Simulation summary

formula; case; theory; length of the shortest titanium–nitrogen bond [angstrom]; maximum Ti–N bond length [angstrom]; titanium–carbon bond distance to the adsorbate [angstrom]
clean (100) surface of TiN; "surface Ti atom (bonded to 5 N, and to C of the adsorbate; 0.1 Å below the adsorbate-free surface's top heavy atom) beside intact adsorbed CH2, coverage 0.86 × 10¹⁴ cm⁻²"; r2SCAN+rVV10; 2.04; 2.21; 2.16